{"compound": "La3YPd12", "space_group": "P4/mmm", "method": "r2SCAN", "average interband ε₂ between 800 and 2500 nm": 1.1}
{"compound": "BaPdGe2", "space_group": "R-3m, No. 166", "method": "r2SCAN", "average interband ε₂ between 800 and 2500 nm": 19}
{"compound": "LaCuAl6", "space_group": "P4/mmm", "method": "r2SCAN", "average interband ε₂ between 800 and 2500 nm": 41}
{"compound": "Li2TiTaIr2Ga2", "space_group": "P-4m2", "method": "r2SCAN", "average interband ε₂ between 800 and 2500 nm": 2.3}
{"compound": "LaNiAl3", "space_group": "Pnma", "method": "r2SCAN", "average interband ε₂ between 800 and 2500 nm": 34}
{"compound": "Zr3SiC", "space_group": "Cmcm, No. 63", "method": "r2SCAN", "average interband ε₂ between 800 and 2500 nm": 20}
{"compound": "CaPd12Sn3", "space_group": "P4/mmm", "method": "r2SCAN", "average interband ε₂ between 800 and 2500 nm": 46}
{"compound": "Y3ZrPt12", "space_group": "P4/mmm, No. 123", "method": "r2SCAN", "average interband ε₂ between 800 and 2500 nm": 16}
{"compound": "Sc5Ru6Sb", "space_group": "Immm, No. 71", "method": "r2SCAN", "average interband ε₂ between 800 and 2500 nm": 39}
{"compound": "RhPd4Cu5", "space_group": "P4/mmm, No. 123", "method": "r2SCAN", "average interband ε₂ between 800 and 2500 nm": 32}
{"compound": "VRu2Rh", "space_group": "P4/mmm", "method": "r2SCAN", "average interband ε₂ between 800 and 2500 nm": 65}
{"compound": "CaLaY2Sb4", "space_group": "P2/m", "method": "r2SCAN+rVV10", "average interband ε₂ between 800 and 2500 nm": 15}
{"compound": "Y2Zn6Ge3", "space_group": "P-62m", "method": "r2SCAN", "average interband ε₂ between 800 and 2500 nm": 18}
{"compound": "YZr3Rh4", "space_group": "R-3m, No. 166", "method": "r2SCAN", "average interband ε₂ between 800 and 2500 nm": 45}
{"compound": "ordered SrMg0.5Zn1.5Si2", "space_group": "P-4m2, No. 115", "method": "r2SCAN", "average interband ε₂ between 800 and 2500 nm": 11}
{"compound": "beta-V2N", "space_group": "P-31m", "method": "r2SCAN", "average interband ε₂ between 800 and 2500 nm": 45}
{"compound": "Y2Ir2In3", "space_group": "C2/m, No. 12", "method": "r2SCAN", "average interband ε₂ between 800 and 2500 nm": 30}
{"compound": "Sc2Pd6B", "space_group": "R-3m, No. 166", "method": "r2SCAN", "average interband ε₂ between 800 and 2500 nm": 24}
{"compound": "TiTaIn2", "space_group": "P4/mmm, No. 123", "method": "r2SCAN", "average interband ε₂ between 800 and 2500 nm": 34}
{"compound": "Sc3CuGa2", "space_group": "P-3m1", "method": "r2SCAN", "average interband ε₂ between 800 and 2500 nm": 20}
{"compound": "NiGeAs4", "space_group": "P2_1/c, No. 14", "method": "r2SCAN", "average interband ε₂ between 800 and 2500 nm": 39}
{"compound": "V4Cr3Ni", "space_group": "Pmmm, No. 47", "method": "r2SCAN", "average interband ε₂ between 800 and 2500 nm": 32}
{"compound": "ZrMoSi", "space_group": "Pnma", "method": "r2SCAN", "average interband ε₂ between 800 and 2500 nm": 36}
{"compound": "TiTa2NbB4", "space_group": "Pmm2", "method": "r2SCAN", "average interband ε₂ between 800 and 2500 nm": 31}